First-principles data

C15 Al2Ca by PBEsol => lattice constant a 7.9408 Å; vs observed: a = 8.04 Å (C15 (Cu2Mg type), diffraction)
(0001)-oriented AlN (uppermost Al sites ¾ NH2, ¼ NH3) with N-bound MoF5 left by HF elimination between MoF6 and a surface N-H group, reaction MoF5* + H2 → MoHF4* + HF, 1.00 nm² supercell by ωB97M-V//r²SCAN+rVV10 (remark: not checked against measurements; the adsorbed by-product has given its proton to another atom; the polar slab has an unscreened field; the precursor's own reaction is doubtful; the reference surface relaxed to a lower form) => reaction energy (from the separated reactants to the adsorbed products) 0.74 eV, desorption energy of the gaseous product 0.01 eV